Computed values

| Compound | Theory | Remark | Result |
|---|---|---|---|
| 29.9Al2O3-31.2SiO2-24.7HfO2-14.3ZrO2 glass (mol%) | r2SCAN with HSE06's shift | a learned potential made the glass | calculated optical gap E_opt from Tauc extrapolation 5.78 eV; n (λ = 633 nm) 1.762 |
| 37.9In2O3-62.1SnO2 glass (mol%) | r2SCAN with HSE06's shift | a learned potential made the glass | n (λ = 633 nm) 2.094 |